## belloite (Cu(OH)Cl)
r2SCAN+U+rVV10 results
mean Bader charge (Cu): 1.19 e
mean Bader charge (O): -1.17 e
mean Bader charge (H): 0.61 e
mean Bader charge (Cl): -0.63 e

## TbAlTeO6 (P312)
DFT (r2SCAN) results
mean Bader charge (Tb): 2.34 e
mean Bader charge (Al): 2.59 e
mean Bader charge (Te): 3.47 e
mean Bader charge (O): -1.40 e

## KLiSO<sub>4</sub> (#33)
DFT (r2SCAN) results
mean Bader charge (K): 0.90 e
mean Bader charge (Li): 0.91 e
mean Bader charge (S): 4.09 e
mean Bader charge (O): -1.47 e

## Sc2Ru3Al (Cmmm)
DFT (r2SCAN) results
mean Bader charge (Sc): 1.48 e
mean Bader charge (Ru): -1.54 e
mean Bader charge (Al): 1.66 e

## ScPtGaSi (#36)
DFT (r2SCAN) results
mean Bader charge (Sc): 1.58 e
mean Bader charge (Pt): -1.78 e
mean Bader charge (Ga): 0.08 e
mean Bader charge (Si): 0.12 e

## Sc<sub>2</sub>NiSn (#11)
DFT (r2SCAN) results
mean Bader charge (Sc): 1.47 e
mean Bader charge (Ni): -1.54 e
mean Bader charge (Sn): -1.39 e

## Cu<sub>2</sub>Al<sub>3</sub> (#164)
DFT (r2SCAN) results
mean Bader charge (Cu): -2.23 e
mean Bader charge (Al): 1.49 e

## Y<sub>2</sub>Nb<sub>4</sub>Zn<sub>3</sub>C<sub>3</sub> (#15)
DFT (r2SCAN) results
mean Bader charge (Y): 1.68 e
mean Bader charge (Nb): 1.21 e
mean Bader charge (Zn): -0.83 e
mean Bader charge (C): -1.90 e

## PbO (#31)
r2SCAN+rVV10 results
mean Bader charge (Pb): 1.23 e
mean Bader charge (O): -1.23 e

## Sc<sub>8</sub>RhGa<sub>2</sub> (#12)
DFT (r2SCAN) results
mean Bader charge (Sc): 1.16 e
mean Bader charge (Rh): -3.74 e
mean Bader charge (Ga): -2.78 e

## V<sub>12</sub>Al<sub>3</sub>C<sub>8</sub> (#193)
DFT (r2SCAN) results
mean Bader charge (V): 1.22 e
mean Bader charge (Al): -0.26 e
mean Bader charge (C): -1.74 e

## Ti<sub>2</sub>PtCu (#11)
DFT (r2SCAN) results
mean Bader charge (Ti): 1.30 e
mean Bader charge (Pt): -1.98 e
mean Bader charge (Cu): -0.62 e

## La<sub>4</sub>IrTe<sub>3</sub> (#65)
r2SCAN+rVV10 results
mean Bader charge (La): 1.53 e
mean Bader charge (Ir): -2.13 e
mean Bader charge (Te): -1.33 e

## Sr3Ca4 (Immm)
DFT (r2SCAN) results
mean Bader charge (Sr): 0.77 e
mean Bader charge (Ca): -0.58 e

## SrScZn<sub>2</sub>Ga<sub>2</sub> (#164)
DFT (r2SCAN) results
mean Bader charge (Sr): 1.36 e
mean Bader charge (Sc): 1.48 e
mean Bader charge (Zn): -0.54 e
mean Bader charge (Ga): -0.88 e

## Yb<sub>2</sub>Zr<sub>4</sub>O<sub>11</sub> (#8)
DFT (r2SCAN) results
mean Bader charge (Yb): 2.17 e
mean Bader charge (Zr): 2.68 e
mean Bader charge (O): -1.37 e

## Sm<sub>3</sub>Bi<sub>7</sub> (#71)
r2SCAN+rVV10 results
mean Bader charge (Sm): 1.46 e
mean Bader charge (Bi): -0.63 e

## NaCaAlF<sub>6</sub> (#14)
DFT (r2SCAN) results
mean Bader charge (Na): 0.91 e
mean Bader charge (Ca): 1.72 e
mean Bader charge (Al): 2.64 e
mean Bader charge (F): -0.88 e

## TlBaMnBr<sub>5</sub> (#15)
r2SCAN+U+rVV10 results
mean Bader charge (Tl): 0.74 e
mean Bader charge (Ba): 1.57 e
mean Bader charge (Mn): 1.32 e
mean Bader charge (Br): -0.72 e

## AgSO<sub>3</sub> (#14)
DFT (r2SCAN) results
mean Bader charge (Ag): 0.78 e
mean Bader charge (S): 3.27 e
mean Bader charge (O): -1.35 e

## Ca5Cu2 (C2/c)
DFT (r2SCAN) results
mean Bader charge (Ca): 1.12 e
mean Bader charge (Cu): -2.81 e

## SrCa<sub>6</sub>Ni<sub>2</sub> (#71)
DFT (r2SCAN) results
mean Bader charge (Sr): -0.02 e
mean Bader charge (Ca): 0.87 e
mean Bader charge (Ni): -2.59 e

## BaZnIn3 (I4mm)
DFT (r2SCAN) results
mean Bader charge (Ba): 1.23 e
mean Bader charge (Zn): -0.32 e
mean Bader charge (In): -0.30 e

## Ni<sub>9</sub>AlAs<sub>2</sub> (#123)
DFT (r2SCAN) results
mean Bader charge (Ni): -0.19 e
mean Bader charge (Al): 2.02 e
mean Bader charge (As): -0.14 e

## RbCuSe4 (P212121)
r2SCAN+rVV10 results
mean Bader charge (Rb): 0.81 e
mean Bader charge (Cu): 0.39 e
mean Bader charge (Se): -0.30 e

## ScHfRuAl (#99)
DFT (r2SCAN) results
mean Bader charge (Sc): 1.46 e
mean Bader charge (Hf): 1.25 e
mean Bader charge (Ru): -1.80 e
mean Bader charge (Al): -0.90 e

## Bi<sub>6</sub>IrO<sub>12</sub> (#148)
DFT (r2SCAN) results
mean Bader charge (Bi): 1.97 e
mean Bader charge (Ir): 2.24 e
mean Bader charge (O): -1.17 e

## Sc2RhIr (P4/mmm)
DFT (r2SCAN) results
mean Bader charge (Sc): 1.61 e
mean Bader charge (Rh): -1.39 e
mean Bader charge (Ir): -1.83 e

## hexagonal RbMgF<sub>3</sub> (#194)
DFT (r2SCAN) results
mean Bader charge (Rb): 0.90 e
mean Bader charge (Mg): 1.79 e
mean Bader charge (F): -0.90 e

## V<sub>4</sub>Ga<sub>2</sub>CN (#164)
DFT (r2SCAN) results
mean Bader charge (V): 1.20 e
mean Bader charge (Ga): -0.65 e
mean Bader charge (C): -1.79 e
mean Bader charge (N): -1.74 e

## LaRhPd<sub>4</sub> (#65)
DFT (r2SCAN) results
mean Bader charge (La): 1.70 e
mean Bader charge (Rh): -0.29 e
mean Bader charge (Pd): -0.35 e

## Ca2PtSnO6 (P21/c)
DFT (r2SCAN) results
mean Bader charge (Ca): 1.60 e
mean Bader charge (Pt): 1.62 e
mean Bader charge (Sn): 2.55 e
mean Bader charge (O): -1.23 e